{"formula": "ordered Ta0.75Nb0.25P", "sg": "C2", "xc": "DFT-PBEsol", "density [g/cm³]": 10.18, "mean distance to the nearest neighbour [Å]": 2.512, "lattice constant a [Å]": 4.684, "lattice constant b [Å]": 11.29, "lattice constant c [Å]": 4.684, "β of the conventional cell [°]": 90.09}
{"formula": "C3Si5", "sg": "P-43m", "case": "neutral C self-interstitial, supercell of 32 atoms", "xc": "r2SCAN+rVV10", "theoretical widest gap near the Fermi level [eV]": 0.443, "theoretical gap between filled and empty levels [eV]": 0.443}
{"formula": "face-centered cubic Rh (111) surface", "case": "19.7 Å thick film", "xc": "DFT-PBE", "density of states within about 0.2 eV of the Fermi level [states/eV per atom]": 1.494}
{"formula": "rock-salt NaF", "sg": "Fm-3m", "case": "(001) surface, 4.5 Å film", "xc": "r2SCAN+D3(BJ)", "remark": "doubtful: it includes the strain energy of another functional's geometry", "surface energy [J/m2]": 0.51}
{"formula": "Al2CS (11-20) surface", "sg": "P3m1", "case": "8.6 Å thick film", "xc": "DFT-PBEsol", "surface energy [J/m2]": 1.22}
{"formula": "AsGa2InP2", "sg": "P3m1", "case": "N on the P site (next to 4 Ga), on 1 of 8 sublattice sites", "xc": "LAK", "theoretical widest gap near the Fermi level [eV]": 0.372, "theoretical gap between filled and empty levels [eV]": 0.372}
{"formula": "Au3K2 (100) surface", "sg": "Immm", "case": "7.3 Å thick film", "xc": "DFT-PBEsol", "mean distance to the nearest neighbour [Å]": 2.942, "distance between the film's outermost nuclei [Å]": 5.478, "shortest distance between two atoms [Å]": 2.638}
{"formula": "PbSbO2Cl", "sg": "Cmcm", "case": "(100) surface, 8.5 Å film", "xc": "DFT-HSE06", "electron affinity [eV]": 4.23}
{"formula": "Ag2AlGaTe4", "sg": "I-4", "xc": "PW91", "hole mass (harmonic mean over directions) [m_e]": 0.165, "shear modulus (Hill average) [GPa]": 16.38, "Young's modulus (Hill average) [GPa]": 43.90, "highest zone-centre vibration of the computed cell [cm⁻¹]": 295.6, "energy of mixing from AgAlTe2 and AgGaTe2 in the I-42d structure [meV/atom]": 1.292, "Poisson's ratio (Hill average)": 0.340}
{"formula": "W2GeSi3", "sg": "Imma", "xc": "DFT-PBE", "volume [Å³/atom]": 14.1}
{"formula": "α-Cl2Mg", "sg": "R-3m", "case": "neutral Li interstitial, supercell of 36 atoms", "xc": "PBE+D3(BJ)", "largest shift of a host atom [Å]": 0.095}
{"formula": "hcp Ti", "case": "substitutional Hf impurity, 4.17% Hf doping", "xc": "DFT-PBE", "density of states within about 0.4 eV of the Fermi level [states/eV per atom]": 1.171}
{"formula": "ordered Ba0.5Sr0.5ZnOS (010) surface", "sg": "Amm2", "case": "3.9 Å thick film", "xc": "DFT-PBE", "theoretical smallest direct gap [eV]": 3.219}
{"formula": "Al3As4Ga3Sb2", "sg": "Cm", "xc": "DFT-PBE", "electron effective mass [m_e]": 0.05}
{"formula": "Mg3MnO4", "sg": "Pm-3m", "case": "Cu substituting for Mn, 1 in 4", "xc": "DFT-PBEsol", "net spin moment of the cell [μB]": 3.999, "largest spin moment on one atom [μB]": 4.226}
{"formula": "Na4Au2SbAs", "sg": "Amm2", "xc": "DFT-PBE", "hole mass (harmonic mean over directions) [m_e]": 0.296, "shear modulus (Hill average) [GPa]": 13.63, "Young's modulus (Hill average) [GPa]": 35.07, "highest zone-centre vibration of the computed cell [cm⁻¹]": 210.5, "energy of mixing from Na2AuSb and Na2AuAs in the Cmcm structure [meV/atom]": 4.382, "Poisson's ratio (Hill average)": 0.287}
{"formula": "MnP-type CrP (100) surface", "sg": "Pnma", "case": "8.0 Å thick film", "xc": "DFT-r2SCAN", "remark": "doubtful", "work function [eV]": 4.78}
{"formula": "AlNiRuTi (110) surface", "sg": "P4mm", "case": "8.7 Å thick film", "xc": "DFT-PBE", "mean distance to the nearest neighbour [Å]": 2.522, "distance between the film's outermost nuclei [Å]": 6.674, "shortest distance between two atoms [Å]": 2.457}
{"formula": "ordered In0.5Ga0.5Se", "sg": "P3m1", "case": "2D sheet, layer number N = 1", "xc": "PBE+D3(BJ)", "remark": "doubtful", "ionization potential [eV]": 5.84}
{"formula": "Sn2SeTe", "sg": "R-3m", "case": "(11-20) surface, 8.7 Å film", "xc": "revTPSS", "electron affinity [eV]": 3.95}
{"formula": "wurtzite GaP (10-10) surface", "case": "13.5 Å thick film", "xc": "rev-vdW-DF2", "electron affinity [eV]": 3.97, "expt.": "GaP (F-43m): electron affinity 4 eV (300 K)"}
{"formula": "BiSb3SeTe5", "sg": "Cm", "xc": "PBE+D3(BJ)", "lattice constant a [Å]": 19.98, "lattice constant b [Å]": 4.256, "lattice constant c [Å]": 7.371, "density [g/cm³]": 6.894, "mean distance to the nearest neighbour [Å]": 3.011, "β of the conventional cell [°]": 97.13}
{"formula": "HfSn3S8", "sg": "C2/m", "case": "sheet, 2 layers", "xc": "PBE+D3(BJ)", "theoretical smallest direct gap [eV]": 1.272}
{"formula": "GeSi3", "sg": "P21/m", "case": "(010) surface, 7.8 Å film, hydrogen-capped", "xc": "SevenNet-0 (machine-learned potential)", "surface energy relative to the bulk and H2 molecules [J/m²]": 0.032}